compound & symmetry & functional & result \\
\hline
RuCrSb2 & Pmc21 & SevenNet-0 (machine-learned potential) & volume per atom 18.8 Å³/atom \\
Ca3CdS4 & Pmmm & r2SCANh & lowest photon energy hν with α ≥ 10 μm⁻¹ 4.209 eV; reflectance R at λ = 589 nm 16.24 %; real refractive index (589 nm) 2.350; k at 589 nm 0.000; real refractive index (193 nm) 2.748; k at 193 nm 1.587 \\
Au$_3$VS$_3$Te & R3m & LDA & volume per atom 24.2 Å³/atom \\
B$_7$N$_4$P$_3$ & I-4m2 & GFN1-xTB (tight binding) & theoretical band gap E$_g$ 1.82 eV \\